Computed values

1. V2MoSi (P42/mmc): DFT (r2SCAN) volume per atom 13.4 Å³/atom
2. Fe4Sb2O5C2F20 (P1): r2SCAN+U+rVV10 calculated energy gap 1.87 eV
3. MoNb2TaS2 (P4mm): DFT (PBEsol) bulk modulus K 118 GPa
4. Ta4CN3 (21-30) (P-6m2): DFT (r2SCAN) surface energy γ 2.92 J/m²